DFT results

Q: What does BEEF-vdW give for BiMnNbO<sub>5</sub> (space group P1, #1)?
A: The largest atomic spin magnetic moment is 4.475 μB.